Within r2SCAN, Cr3Fe2Pt (space group #156) (remark: doubtful) is found to have a ΔHf of 0.34 eV per atom.

Within BEEF-vdW, NbTiN (space group #129) is found to have a ΔHf of -0.79 eV per atom.

Within BLYP, ZrCo7 (space group #187) (remark: doubtful: it includes the strain energy of another functional's geometry) is found to have a ΔHf of 0.04 eV per atom.

Within MACE-MPA-0 (machine-learned potential), K2Cd2STeSe (space group #8) is found to have a ΔHf of -0.85 eV per atom.

ZrNb2WSe8 (space group #25) was studied in r2SCAN+D3(BJ), where its ΔHf equals -0.95 eV per atom.

Within BEEF-vdW, KLaCl4 (space group #123) is found to have a ΔHf of -2.43 eV per atom.

Cu2CdGeS2Te2 (space group #1) was studied in r2SCAN, where its ΔHf equals -0.31 eV per atom.

Within r2SCAN+D3(BJ), In3GaAs3Sb (space group #8) is found to have a ΔHf of -0.31 eV per atom.

La2YLuO6 (space group #6) was studied in PBEsol, where its ΔHf equals -3.55 eV per atom.

Within optPBE-vdW, InAl2B2Sb4P (space group #44) (remark: doubtful: it includes the strain energy of another functional's geometry) is found to have a ΔHf of 0.08 eV per atom.

Within r2SCAN, titanium triselenide (space group #63) (remark: doubtful: it includes the strain energy of another functional's geometry) is found to have a ΔHf of -0.94 eV per atom.

Within r2SCAN, Ca2NiCd3Ga4 (space group #115) is found to have a ΔHf of -0.25 eV per atom.

Within RPA@r2SCAN, In2B2PAs3 (space group #8) is found to have a ΔHf of 0.10 eV per atom.

Within PBEsol, SrAg5 (space group F-43m) is found to have a ΔHf of -0.14 eV per atom.

Zr4MoGa (space group P4/mcc) was studied in HSE06, where its ΔHf equals -0.17 eV per atom.

V3Ir2 (space group #123) was studied in r2SCAN (remark: doubtful: it includes the strain energy of another functional's geometry), where its ΔHf equals -0.46 eV per atom.

ScNiPd3In (space group R3m) was studied in PET-OMat-S (machine-learned potential), where its ΔHf equals -0.53 eV per atom.

C6H4Br2O2Se (space group #7) was studied in MS0 (remark: doubtful: it includes the strain energy of another functional's geometry), where its ΔHf equals -0.14 eV per atom.

InAsS (space group #12) was studied in HSE06+D3(BJ), where its ΔHf equals -0.40 eV per atom.

Hf5AlC2 (space group #187) was studied in rSCAN (remark: doubtful: it includes the strain energy of another functional's geometry), where its ΔHf equals -0.70 eV per atom.

K3CrO8 (space group #121) was studied in AM05, where its ΔHf equals -1.13 eV per atom.

trisodium hexafluoroaluminate (space group #139) was studied in vdW-DF-cx, where its ΔHf equals -3.25 eV per atom. When Na3AlF6 (P21/c) is measured, the formation enthalpy is -3305.4 kJ/mol, or -3.4258 eV/atom (298 K).

VGa2 (space group #70) was studied in PBEsol, where its ΔHf equals -0.08 eV per atom.

MgIn2ZrN4 (space group #25) was studied in LDA (remark: doubtful: it includes the strain energy of another functional's geometry), where its ΔHf equals -0.97 eV per atom.

Within PBEsol, Fe3As (space group #223) is found to have a ΔHf of -0.08 eV per atom.

Within MACE-MPA-0 (machine-learned potential), Ag3Sn (space group Imm2) is found to have a ΔHf of 0.01 eV per atom. In experiments on Ag3Sn (Pmmn), the formation enthalpy is -16.8 kJ/mol (298 K).

PbMgSSe (space group R-3m) was studied in r2SCAN, where its ΔHf equals -1.06 eV per atom.

Within r2SCAN, Ti2NbAl5 (space group #139) is found to have a ΔHf of -0.44 eV per atom.

Within r2SCAN, TaCo4Al5 (space group #123) is found to have a ΔHf of -0.49 eV per atom.

Within MS0, Au2Cr2O7 (space group #12) (remark: doubtful: it includes the strain energy of another functional's geometry) is found to have a ΔHf of -1.01 eV per atom.

Within PBEsol, 4H-zinc monoselenide (initial space group P63mc, form 2) is found to have a ΔHf of -0.67 eV per atom. In experiments on ZnSe (F-43m), the formation enthalpy is -163 kJ/mol (298 K).

Within r2SCAN+D3(BJ), C2H4As4 (space group #9) is found to have a ΔHf of 0.08 eV per atom.